Simulation summary

Q: What does PBEsol on HSE06 geometries give for a complex of carbon substituting for silicon and zirconium substituting for silicon in alpha-quartz SiO2 (P3221, trigonal) (charge -1, spin 1/2, about C1 symmetry, nucleus: Zr with 5 O at 1.94 to 2.13 Å, part of the defect, 3.04 Å from the atom with the most spin) (remark: a lower, rearranged state exists; the isotropic part is numerically unsure by about 3 MHz; the isotropic part lacks core polarization)?
A: The isotropic ⁹¹Zr HFCC is -29.0 MHz.

Task: estimate the LC-ωPBE-D3(BJ)/SMD//B3LYP-D4 result for the aqueous cleavage of the Si-Ge bond of SiF3-Ge(GeH3)3 (a cluster model of SiGe) by OH⁻ (3 further explicit waters, etchant at 1 mol/L, associative path) (remark: this method missed its lab check; no saddle was found, so a constrained structure stands in for it).
Answer: Gibbs energy of activation for TS1 measured from the separated reactants (Si-O formation and H transfer, 25 °C) 40.8 kJ/mol

Task: estimate the LAK on r2SCAN geometries result for an O atom (bonded to 1 Ga and 2 Zn; 2.73 Å from the defect) at interstitial H (charge -1; as H on metal; nearest metals Zn at 1.7 Å, Ga at 1.9 Å, Zn at 2.1 Å, Ga at 2.4 Å and Zn at 2.9 Å) in non-crystalline In–Ga–Zn oxide with [In]:[Ga]:[Zn] = 1:3:6 (remark: such values missed their lab check; a learned potential made the glass; usually not the lowest form at this charge).
Answer: ¹⁷O quadrupolar coupling constant C_Q 4.33 MHz

Q: What does r²SCAN give for a Ga atom (with a share of the trapped electrons; neighbours O at 1.85, 1.90 and 1.95 Å; nearest metal Ga at 2.39 Å; 1.49 Å from the defect) at an O vacancy (charge 0; the missing O was bonded to 3 Ga; nearest metals Ga at 1.5 Å, Ga at 1.6 Å, Ga at 2.8 Å, Ga at 3.1 Å and Ga at 3.7 Å) in amorphous ternary oxide containing gallium and zinc in a mole ratio of 5 to 1 (remark: not checked against measurements; a learned potential made the glass; with the core hole its sign may differ)?
A: The initial-state Ga 1s binding energy relative to the average for gallium in the defect-free film is 0.14 eV and the ΔEB(Ga 1s, initial state) with respect to the same site in the defect-free cell is 0.36 eV.

Task: estimate the r²SCAN result for Ni at the Σ3 (110) twist grain boundary in bcc Mo (one solute atom per 0.84 nm²) (remark: not checked against measurements).
Answer: E_seg^FS (substitutional site in bulk Mo → most stable site on either fracture surface, negative = bound) -0.78 eV

Task: estimate the DD-r2SCAN result for a complex of oxygen substituting for nitrogen and the hydrogen interstitial in beta-Si3N4 (P63/m, hexagonal) (on the N site with 3 Si neighbours at a mean 1.73 Å, net spin 0 μB at charge +2 and 1 μB at charge +1) (remark: one charge is never the lowest (negative U); the pair isn't bound at some charges).
Answer: (+2/+1) thermodynamic transition level above the valence band edge 4.54 eV and (+2/+1) thermodynamic transition level below the conduction band edge 2.41 eV

Task: estimate the RPBE ΔSCF on r2SCAN+rVV10 geometries result for an F atom (bonded to Si, and to Ti of the surface; one of 2 alike) of intact adsorbed SiF2 on bare TiN(100) (coverage 0.86 per nm²) (remark: not checked against measurements).
Answer: F 1s BE shift (after adding the work function of the surface without adsorbates, reference: F attached to Si in SiF2 vapor) -4.41 eV

Task: estimate the rev-vdW-DF2 result for the band of the antisymmetric N-C stretch of CH3 bonded to N (mixed with the bend of OH bonded to two Al; rock of CH3 bonded to N; one mode per cell) at the reacting site before the step O-H* + O-SiMe2(NMe2)* → (O)2SiMe2* + HNMe2 (earlier: SiMe2(NMe2)2 binds at O-H and loses NMe2 as HNMe2) on hydroxyl-terminated α-Al2O3(0001) (15.3 μ-OH/nm²) (1.4 nm² cell) (remark: such values missed their lab check in r2SCAN+rVV10).
Answer: harmonic vibrational wavenumber ν̃ 1174 cm^-1

Q: What does TASK on r2SCAN geometries give for α-Ga2O3 (R-3c) doped with Hf on 1.56% of the Ga sites (6.5×10²⁰ cm⁻³) (periodic array of neutral dopants, at the undoped r2SCAN lattice, no spin-orbit coupling) (remark: not checked against measurements)?
A: The avg. energy of the Hf d level in the CB (vs. VBM) is 6.92 eV, the onset of the Hf d band within the conduction band, measured from the valence band top is 6.78 eV, the top of the Hf-derived d level resonant in the conduction band, referenced to Ev is 7.08 eV, the occupied fraction of the conduction-band hafnium d level is 0.0 % and the dopant (Hf) contribution to the Hf d level within the conduction band (CB) is 58 %.

Task: estimate the HSEsol result for a complex of hafnium substituting for aluminum and strontium substituting for lanthanum in rhombohedral AlLaO3 (in its lowest form at each charge) (remark: rough, as the host's stress is far from linear; the supercell may bias an open shell's anisotropy; not checked against measurements).
Answer: biaxial strain coefficient of the formation energy ((001) plane, tensile strain positive) in charge state +1, Fermi energy at the valence-band maximum -343 meV/%, lowest slope of formation energy vs. tensile strain among defect orientations, uniaxial stress along [100], charge +1, Fermi level at the valence band maximum -98 meV/% and maximum strain derivative of the defect formation energy over orientations, uniaxial tension along [100], charge state +1, Fermi level at the VBM -27 meV/%

Task: estimate the PBE0-D3(BJ)/SMD//B3LYP-D4 result for the cleavage of the Si–Br bond by water, assisted by HF, in the SiH2(SiH3)–Br cluster model of halogen-etched silicon in aqueous solution (3 further explicit waters, etchant at 1 mol/L, an alternative to the lowest path found, direct path with no adduct) (remark: this method missed its lab check; rough, as a constrained structure stands in for a saddle).
Answer: activation free energy at 25 °C (largest rise from the reactants or any earlier minimum) 34.4 kJ/mol

Task: estimate the PBE0-D3(BJ) on r2SCAN+rVV10 geometries result for the reaction Ta-N + HCl → Ta-Cl + H-N of one molecule with one Ta-N bond in amorphous-phase Ta3N5 (at one 1.97 Å bond picked for a low transition state, with the attacked Ta bonded to 5 N, and the leaving N to 3 Ta at angles of 100° and 135° to the bond) (remark: a learned potential made the glass).
Answer: calculated band gap Eg at Γ of the pristine host (no molecule present) 3.08 eV

Q: What does B3LYP-D4/C-PCM with no outer waters give for the monocation [CeF2(OH)(H2O)5]⁺ in water solution (dodecahedral, singlet)?
A: The bond distance d(O–H) for the H with the most positive atomic charge is 0.971 Å, the ZPVE is 352.7 kJ/mol and the cerium coordination number (CN) is 8.

Q: What does LAK on r2SCAN geometries give for an O atom (bonded to 1 In and 3 Zn; 3.16 Å from the defect) at an O vacancy holding one H (charge +1; as H on metal; the missing O was bonded to 2 In and 2 Zn; nearest metals Zn at 1.9 Å, In at 2.3 Å, Zn at 2.6 Å, In at 2.7 Å and Zn at 3.1 Å) in amorphous ternary oxide containing indium and zinc in a mole ratio of 1 to 2 (remark: such values missed their lab check; a learned potential made the glass)?
A: The ¹⁷O quadrupolar coupling constant C_Q is -2.16 MHz.

Task: estimate the RPBE on rescaled r2SCAN geometries result for a free-standing 1.05 nm thick (001) film of Ni2Si (Pnma) (18 atomic layers, both faces Ni-terminated and cut 0.64 Å above the next Si layer, 300 K, current along [100]) (remark: not checked against measurements).
Answer: ballistic conductance per unit width G/W 5.73 G₀/nm, ballistic conductance normalised to cross-sectional area 0.414 ×10¹⁵ S/m², specific ballistic conductance (G/A) divided by its bulk value 0.628 and ratio of electrical conductivity to that of the bulk for a common constant relaxation time 0.474

Q: What does r²SCAN give for Zr_Al near the a-ZrO2/a-Al2O3 interface (1.0 Å into the amorphous Al2O3 from interface 1, at a site bonded to 5 O) (remark: one site in one model; not converged with the cell's size; the same calculation in HSE06 missed its lab check)?
A: The effective Hubbard correlation energy U of the defect at charge 0 is -0.18 eV.